First-principles data

Br6 Mg1 Sn1 (R$\bar{3}$) by HSE06 → elastic constant C33 53.11 GPa, elastic constant C44 18.01 GPa, longitudinal speed of sound in a polycrystal 3.064 km/s, transverse speed of sound in a polycrystal 1.827 km/s, elastic Debye temperature 195.6 K
S8 Ta1 W3 (P$\bar{6}$m2), with the lattice vectors of TaW$_{3}$Se$_{8}$ by rev-vdW-DF2 (remark: doubtful) → density of states within about 0.4 eV of the Fermi level 0.197 states/eV per atom
Al1 Fe1 O3 (R$\bar{3}$c) by PBEsol (remark: doubtful) → formation energy -1.94 eV/atom
Mg1 Pb4 Se4 Te1 (R3m) by LAK (remark: doubtful) → electron effective mass 0.28 m_e
Ga2 O6 Sr3 (I4/mmm) by HSE06 (remark: doubtful: it includes the strain energy of another functional's geometry) → formation energy -2.50 eV/atom
C1 Ge3 Sn8 (P3m1), (0001) in-plane biaxial strain of +1.5% by MS2 → density of states within about 0.4 eV of the Fermi level 0.163 states/eV per atom
Al1 Lu2 Nb1 O7 (Cm), (001) in-plane biaxial strain of +0.8% by vdW-DF-cx (remark: doubtful) → hole mass (harmonic mean over directions) 3.528 m_e
Hf2SnSSe5 (P3m1) by PET-OMAD-S+D3(BJ) (machine-learned potential) → lowest optical phonon at the zone centre (negative if imaginary) 25.49 cm⁻¹
Rb2BaZn2S4 (C2/m) by TASK (remark: doubtful) → hole mass (harmonic mean over directions) 1.282 m_e
C$_{10}$H$_{12}$Br$_{2}$CuN$_{4}$O$_{2}$ (P$\bar{1}$), at p = 4 GPa by BEEF-vdW → largest spin moment on one atom 0.463 μB
MoCr4Al (F-43m) by HSEsol → bulk modulus 271 GPa
Ba1 Mn4 O6 Sr1 (C2/m) by PBEsol → mean distance from the Mn site to its 6 nearest neighbours 2.288 Å
Al1 B1 Ga3 P5 (R3m) by HSE06 → formation energy -0.38 eV/atom
MnGaB (Cmmm) by HSE06 → volume 10.7 Å³/atom
Br5 Cl1 Ge1 Tl2 (I4mm) by PET-OMat-S (machine-learned potential) (remark: without LO-TO splitting) → highest zone-center phonon 272 cm-1
F6 Hf1 Mn1 (R$\bar{3}$) by PBEsol → volume 16.9 Å³/atom
tetragonal cesium perrhenate (I4$_{1}$/amd), at p = 2 GPa by PET-OMat-S (machine-learned potential) → volume 20.8 Å³/atom
K1 O6 Zr3 (Cm) by PBEsol → formation energy -3.04 eV/atom
Au4 Ni3 (I4/mmm), AFM, alternating (110) planes by PBEsol → magnetic moment 0.00 μB/atom
Cd2 Mg2 S5 Zn1 (P1) by PBEsol → volume 22.7 Å³/atom
Au1 In1 Sr1 (Pnma), (001) in-plane biaxial strain of +1.5% by PBEsol → volume 25.8 Å³/atom
Al1 Co1 Pt6 (P4/mmm) by r2SCAN → magnetic moment 0.00 μB/atom
Al6 Ba4 O12 Te1 (I$\bar{4}$3m) by r2SCAN → volume 19.3 Å³/atom
Al4 Br1 Cl1 I2 S4 (P1) by PBEsol+D3(BJ) (remark: doubtful: it includes the strain energy of another functional's geometry) → formation energy -1.28 eV/atom
Mo3 Pt5 (Pmm2), uniaxial [100] strain of +1.2% by HSE06 → calculated band gap 0.00 eV
Sc2CoSiGe (C2/m) by PBEsol → calculated band gap 0.00 eV
Au6 Co1 Mn1 Pd1 (Cm) by r²SCAN+rVV10 → density of states within about 0.2 eV of the Fermi level 0.320 states/eV per atom, spin polarisation near the Fermi level -14.93 %, largest spin moment on one atom 4.375 μB
Ba2 O6 Sc1 Sr1 (Fm$\bar{3}$m) by optB88-vdW → calculated band gap 0.00 eV
Ag1 Au3 Cr2 Pt2 (Fmmm) by PBEsol → formation energy 0.05 eV/atom
Hf4PdPtNi2Si4 (Pm) by PBEsol → formation energy -0.85 eV/atom
Cl6 I1 P1 (P$\bar{4}$2$_{1}$m) by SevenNet-l3i5+D3(BJ) (machine-learned potential) → volume 30.9 Å³/atom
F10 In2 Sn1 Zr1 (C2/m) by LMBJ (remark: doubtful) → hole mass (harmonic mean over directions) 1.707 m_e